Ta2V2WCr (P4mm) was studied in PET-OMat-S (machine-learned potential), where its volume per atom equals 15 Å³ per atom. Within GGA-PBEsol, In$_{2}$Al$_{2}$PSb$_{3}$ (Pmm2, orthorhombic) (remark: without LO-TO splitting) is found to have a maximum zone-center phonon frequency (no LO-TO splitting) of 342 1/cm. ScO2 (P-1) was studied in r2SCAN meta-GGA, where its density of states within about 0.2 eV of the Fermi energy equals 0.317 states/eV per atom. CaSbAsO$_{6}$ (P312, trigonal) was studied in mBJ, where its m$_{e}$* equals 0.59 m0. SnGePb$_{6}$ (P3m1, trigonal) was studied in r2SCAN meta-GGA, where its theoretical density equals 7.727 g/cc, its mean nearest-neighbor separation equals 2.884 angstrom, its a-axis lattice constant equals 4.762 angstrom, its lattice parameter c equals 15.70 angstrom and its mean distance between the lead site and the 4 closest atoms equals 2.947 angstrom. Ta$_{2}$WCu (Fm$\bar{3}$m, cubic) was studied in AM05, where its density of states within about 0.2 eV of the Fermi energy equals 0.837 states/eV per atom and its avg. Fermi velocity v$_{F}$ equals 3.490 10⁵ m/s. Within optB88-vdW, Ca$_{2}$CuZn$_{6}$ (P$\bar{3}$m1, trigonal) is found to have an enthalpy of formation of -0.2 eV per atom. ZrIrP (F-43m) was studied in HSE06 hybrid DFT, where its calculated E$_{gap}$ equals 1.6 eV. Within B1WC, Mg$_{3}$CdAs$_{8}$ (C222, orthorhombic) is found to have a calculated E$_{gap}$ of 1.6 eV. Within r2SCAN meta-GGA, Ba$_{2}$CaAu (P4/mmm, tetragonal) is found to have an enthalpy of formation of -0.4 eV per atom. Within HSE06 hybrid DFT, Cs$_{2}$CaCl$_{2}$I$_{2}$ (I4/mmm, tetragonal) (+1.5% strain applied along the [100] axis) is found to have a calculated minimum direct band gap of 5.375 eV. NaAlSbH (R3m, rhombohedral) was studied in AK13, where its m$_{e}$* equals 0.37 m0. Ca$_{2}$Pd$_{4}$SiGeP$_{2}$ (Amm2, orthorhombic) was studied in HSE06 hybrid DFT, where its density of states within about 0.2 eV of the Fermi energy equals 0.308 states/eV per atom. Within PBEsol+DMFT, TaRuCoZn (F-43m) is found to have a largest local d moment surviving at long times in the paramagnet of 0.070 Bohr magnetons, a largest equal-time local magnetic moment of any d shell of 1.419 Bohr magnetons and a quasiparticle mass renormalization of 1.240. chalcopyrite silver aluminum sulfide was studied in WC, where its calculated minimum direct band gap equals 1.777 eV. In experiments on it, the band gap is 3.13 eV (chalcopyrite). Mg3Zn3S2Se4 (Cm) (+1% uniaxial strain along [010]) was studied in GGA-PBEsol, where its lowest optical phonon frequency at Γ (imaginary shown as negative) equals 50.47 1/cm. Within GGA-PBEsol, SrAgAuGe$_{2}$ (I$\bar{4}$m2, tetragonal) is found to have a density of states within about 0.2 eV of the Fermi energy of 0.305 states/eV per atom, a G$_{H}$ of 34.04 GPa, a Young's modulus (Voigt–Reuss–Hill average) of 89.05 GPa, a c$_{11}$ of 133.3 GPa, a c$_{12}$ of 26.84 GPa and a c$_{13}$ of 63.06 GPa. GeRu2O6 (P-31m) (on the lattice of PbRu2O6) was studied in HSE06 hybrid DFT, where its lowest optical phonon frequency at Γ (imaginary shown as negative) equals -271.4 1/cm. Within HSE06 hybrid DFT, NbMoSi$_{4}$ (C2/m, monoclinic) is found to have a density of states within about 0.2 eV of the Fermi energy of 0.226 states/eV per atom, a G$_{H}$ of 163.2 GPa, a Young's modulus (Voigt–Reuss–Hill average) of 387.5 GPa, a Hill-averaged Poisson ratio of 0.187, a polycrystalline longitudinal elastic wave velocity v$_{l}$ of 8.397 km s⁻¹ and an isotropic aggregate V$_{S}$ of 5.210 km s⁻¹. LiCuGa$_{2}$SeS$_{3}$ (Cm, monoclinic) was studied in PET-OMat-S (machine-learned potential), where its G$_{H}$ equals 29.24 GPa, its Young's modulus (Voigt–Reuss–Hill average) equals 74.98 GPa, its maximum zone-centre vibrational frequency of the computational cell equals 406.1 1/cm, its mixing energy relative to LiCuGa$_{2}$Se$_{4}$ and LiCuGa$_{2}$S$_{4}$ in the I$\bar{4}$2m structure equals 4.120 meV atom⁻¹, its Hill-averaged Poisson ratio equals 0.282 and its polycrystalline longitudinal elastic wave velocity v$_{l}$ equals 4.950 km s⁻¹. Sc3AgIn2 (P4/mmm) was studied in PET-OMat-S (machine-learned potential), where its lowest optical phonon frequency at Γ (imaginary shown as negative) equals 73.12 1/cm. Within r²SCAN+SOC, AlB3P2Sb2 (Cmm2) (at 12 GPa) is found to have a volume per atom of 15 Å³ per atom. Sb2SSeTe (P2_1/m) (biaxially strained by +2% in the (010) plane) was studied in rVV10 (remark: without LO-TO splitting), where its maximum zone-center phonon frequency (no LO-TO splitting) equals 243 1/cm. Sc2Se3 (R-3c) was studied in r2SCAN meta-GGA (remark: without LO-TO splitting), where its maximum zone-center phonon frequency (no LO-TO splitting) equals 294 1/cm. Within GGA-PBEsol, CuAlGe (F$\bar{4}$3m, cubic) is found to have an enthalpy of formation of 0.1 eV per atom. W$_{3}$Fe$_{5}$ (P4/mmm, tetragonal) was studied in MACE-MPA-0 (machine-learned potential), where its lowest optical phonon frequency at Γ (imaginary shown as negative) equals 65.12 1/cm. Ca$_{2}$IrSi (Amm2, orthorhombic) was studied in PET-OMAD-S (machine-learned potential), where its lowest optical phonon frequency at Γ (imaginary shown as negative) equals 108.5 1/cm. CoGa$_{2}$Se$_{4}$ (I$\bar{4}$2m, tetragonal) was studied in HSE06 hybrid DFT, where its calculated E$_{gap}$ equals 2.3 eV. GePb$_{9}$ (R3m, rhombohedral) was studied in r2SCAN meta-GGA, where its enthalpy of formation equals 0.2 eV per atom. copper aluminum ditelluride (CuAlTe$_{2}$) (R3m, rhombohedral) was studied in GGA-PBEsol, where its volume per atom equals 27 Å³ per atom. NaGeO$_{6}$I (P312, trigonal) (-3% biaxial strain parallel to (0001), zero out-of-plane strain) was studied in GGA-PBEsol, where its elastic strain energy equals 24.16 meV atom⁻¹ and its average in-plane stress (tensile positive) equals -10.75 GPa. ZrAu$_{5}$P (P4/mmm, tetragonal) was studied in PET-MAD-S 1.6 (machine-learned potential), where its G$_{H}$ equals 12.50 GPa, its Young's modulus (Voigt–Reuss–Hill average) equals 36.20 GPa, its c$_{11}$ equals 124.4 GPa, its c$_{12}$ equals 115.7 GPa, its c$_{13}$ equals 100.1 GPa and its c$_{33}$ equals 161.6 GPa.